Calculated properties

HISS + transition-state theory with a kT/h prefactor run on a Si dangling bond (backed by three C) near the interface of SiO2 on the polar faces of 4H-SiC (model 3), 0.6 Å into the 4H-SiC from interface 1, the Si face, (0001), of 4H-SiC against SiO2, total charge 0, reaction: Si• + H2 → Si-H + H (remark: one path at one site in one model; the released atom ends up bonded, not free; the reactants have a lower arrangement; the same calculation in HSE06 missed its lab check) finished: log10 of the zero-point-corrected forward rate per second (at 125 °C) = 6.5, log10 of the zero-point-corrected forward rate per second (at 400 °C) = 9.4
r2SCAN + transition-state theory with a kT/h prefactor run on vacant O site near the junction of Si4O5N2 with the (001) surface of Si, 1.9 Å into the amorphous Si4O5N2 from interface 1, total charge 0, reaction: among the atoms of Si-Si + H2O, a step that breaks Si-Si and O-H and forms Si-H and Si-H (remark: one path at one site in one model; a more direct path may be much lower; not checked against measurements) finished: log10 of the zero-point-corrected forward rate per second (at 125 °C) = 4.3, log10 of the zero-point-corrected forward rate per second (at 400 °C) = 8.0, log10 of the zero-point-corrected reverse rate per second (at 125 °C) = 4.9, log10 of the zero-point-corrected reverse rate per second (at 400 °C) = 8.4
r2SCAN + transition-state theory with a kT/h prefactor run on O vacancy near the SiO2/Si0.75Ge0.25(001) interface, Si0.75Ge0.25 coherently strained to Si, 5.7 Å into the amorphous SiO2 from interface 1, total charge 0, reaction: Si-Si + H2 → Si-H + H-Si (remark: one path at one site in one model; not checked against measurements) finished: log10 of the zero-point-corrected forward rate per second (at 125 °C) = -7.8, log10 of the zero-point-corrected forward rate per second (at 400 °C) = 0.9, log10 of the zero-point-corrected reverse rate per second (at 125 °C) = -28.7, log10 of the zero-point-corrected reverse rate per second (at 400 °C) = -11.5
HISS + transition-state theory with a kT/h prefactor run on Si dangling bond back-bonded to three Si atoms near the HfO2/Si(001) interface, 0.7 Å into the Si from interface 2, the lower (001) face of Si against HfO2, total charge 0, reaction: Si-H → bare Si + H in a nearby bond (remark: one path at one site in one model; the same calculation in HSE06 missed its lab check) finished: log10 of the zero-point-corrected forward rate per second (at 125 °C) = -13.2, log10 of the zero-point-corrected forward rate per second (at 400 °C) = -2.3
r2SCAN + transition-state theory with a kT/h prefactor run on normal Zn-O bond near the interface of a-SiO2 on a-InGaZnO4, 0.6 Å into the amorphous SiO2 from interface 1, total charge 0, reaction: Zn-O + H2 → Zn-H + H-O (remark: one path at one site in one model; not checked against measurements) finished: log10 of the zero-point-corrected forward rate per second (at 125 °C) = -19.3, log10 of the zero-point-corrected forward rate per second (at 400 °C) = -5.9, log10 of the zero-point-corrected reverse rate per second (at 125 °C) = 9.8, log10 of the zero-point-corrected reverse rate per second (at 400 °C) = 11.3
LC-ωPBE + transition-state theory with a kT/h prefactor run on SiO2 on Si(001) (model 3), Si dangling bond (backed by three Si, a centre of the Pb family) near the interface, 0.9 Å into the Si from interface 1, total charge 0, reaction: Si• + H2 → Si-H + H (remark: one path at one site in one model; the released atom ends up bonded, not free; the same calculation in HSE06 missed its lab check) finished: log10 of the zero-point-corrected forward rate per second (at 125 °C) = 1.8, log10 of the zero-point-corrected forward rate per second (at 400 °C) = 6.6, log10 of the zero-point-corrected reverse rate per second (at 125 °C) = 9.8, log10 of the zero-point-corrected reverse rate per second (at 400 °C) = 11.3
r2SCAN + transition-state theory with a kT/h prefactor run on Si dangling bond (backed by one Ge, one O and one Si) near the interface of HfO2/SiO2 on Si0.75Ge0.25(001) strained to Si, 0.6 Å into the Si0.75Ge0.25 from interface 1, the upper (001) face of Si0.75Ge0.25 against SiO2, total charge 0, reaction: Si-H + HCl → Si-Cl + H2 (remark: one path at one site in one model; an end point may not be fully relaxed; not checked against measurements) finished: log10 of the zero-point-corrected forward rate per second (at 125 °C) = -20.2, log10 of the zero-point-corrected forward rate per second (at 400 °C) = -6.5, log10 of the zero-point-corrected reverse rate per second (at 125 °C) = -15.3, log10 of the zero-point-corrected reverse rate per second (at 400 °C) = -3.5
RPBE + transition-state theory with a kT/h prefactor run on regular Al-O bond near the interface of orthorhombic Hf0.5Zr0.5O2(100) on amorphous Al2O3, 1.1 Å into the amorphous Al2O3 from interface 1, total charge 0, reaction: Al-O + H2 → Al-H + H-O (remark: one path at one site in one model; an end point may not be fully relaxed; not checked against measurements) finished: log10 of the zero-point-corrected forward rate per second (at 125 °C) = 5.4, log10 of the zero-point-corrected forward rate per second (at 400 °C) = 8.7, log10 of the zero-point-corrected reverse rate per second (at 125 °C) = 10.8, log10 of the zero-point-corrected reverse rate per second (at 400 °C) = 11.9
HSE06 + transition-state theory with a kT/h prefactor run on near-interface N vacancy in Al2O3/GaN(0001), 6.2 Å into the GaN from interface 2, the N face, (000-1), of GaN against Al2O3, total charge +2, reaction: H in the N vacancy → the vacancy + H on a nearby anion (remark: one path at one site in one model; not checked against measurements) finished: log10 of the zero-point-corrected forward rate per second (at 125 °C) = -16.3, log10 of the zero-point-corrected forward rate per second (at 400 °C) = -4.1
r2SCAN + transition-state theory with a kT/h prefactor run on near-interface V_N, Si3N4 on the polar faces of GaN, 1.4 Å into the amorphous Si3N4 from interface 2, the N face, (000-1), of GaN against Si3N4, total charge +1, reaction: the N vacancy + H2 → 2 H on its cations (remark: one path at one site in one model; the bonds that change differ from those named; the reactants have a lower arrangement; not checked against measurements) finished: log10 of the zero-point-corrected forward rate per second (at 125 °C) = 4.5, log10 of the zero-point-corrected forward rate per second (at 400 °C) = 8.2
HSE06 + transition-state theory with a kT/h prefactor run on normal In-O bond near the interface of a-Al2O3 on a-InGaZnO4, 3.3 Å into the amorphous InGaZnO4 from interface 2, total charge 0, reaction: In-O + NH3 → In-NH2 + H-O (remark: one path at one site in one model; not checked against measurements) finished: log10 of the zero-point-corrected forward rate per second (at 125 °C) = 1.4, log10 of the zero-point-corrected forward rate per second (at 400 °C) = 6.3, log10 of the zero-point-corrected reverse rate per second (at 125 °C) = 6.6, log10 of the zero-point-corrected reverse rate per second (at 400 °C) = 9.4
r2SCAN + transition-state theory with a kT/h prefactor run on O vacancy near the amorphous-Al2O3/bixbyite-In2O3(001) interface, 1.2 Å into the amorphous Al2O3 from interface 1, total charge +1, reaction: H in the O vacancy → the vacancy + H on a nearby anion (remark: one path at one site in one model; may include a change elsewhere in the stack; not checked against measurements) finished: log10 of the zero-point-corrected forward rate per second (at 125 °C) = -6.4, log10 of the zero-point-corrected forward rate per second (at 400 °C) = 1.7, log10 of the zero-point-corrected reverse rate per second (at 125 °C) = 9.0, log10 of the zero-point-corrected reverse rate per second (at 400 °C) = 10.8
HSE06 + transition-state theory with a kT/h prefactor run on an N vacancy near the interface of Si3N4 on Si(001), 3.7 Å into the amorphous Si3N4 from interface 1, total charge +1, reaction: the N vacancy + H2 → 2 H on its cations (remark: one path at one site in one model; a route with other bond changes is lower; not checked against measurements) finished: log10 of the zero-point-corrected forward rate per second (at 125 °C) = -8.9, log10 of the zero-point-corrected forward rate per second (at 400 °C) = 0.3, log10 of the zero-point-corrected reverse rate per second (at 125 °C) = -19.6, log10 of the zero-point-corrected reverse rate per second (at 400 °C) = -6.1
HSE06 + transition-state theory with a kT/h prefactor run on interface-adjacent O vacancy for o-Hf0.5Zr0.5O2(100) on a-SiO2, 5.9 Å into the orthorhombic Hf0.5Zr0.5O2 from interface 1, total charge +1, reaction: H in the O vacancy → the vacancy + H on a nearby anion (remark: one path at one site in one model; not checked against measurements) finished: log10 of the zero-point-corrected forward rate per second (at 125 °C) = -22.9, log10 of the zero-point-corrected forward rate per second (at 400 °C) = -8.0
r2SCAN + transition-state theory with a kT/h prefactor run on an O vacancy near the interface of amorphous HfO2 on amorphous InGaZnO4, 2.4 Å into the amorphous InGaZnO4 from interface 1, total charge +1, reaction: H in the O vacancy → the vacancy + H on a nearby anion (remark: one path at one site in one model; not checked against measurements) finished: log10 of the zero-point-corrected forward rate per second (at 125 °C) = -1.0, log10 of the zero-point-corrected forward rate per second (at 400 °C) = 4.9
HISS + transition-state theory with a kT/h prefactor run on normal Ge-Ge bond near the interface between Ge(001) and GeO2, 1.1 Å into the Ge from interface 1, total charge +1, reaction: Ge-H-Ge → Ge-Ge + H on a nearby anion (remark: one path at one site in one model; more than one step, with one saddle converged; not checked against measurements) finished: log10 of the zero-point-corrected forward rate per second (at 125 °C) = -2.4, log10 of the zero-point-corrected forward rate per second (at 400 °C) = 4.1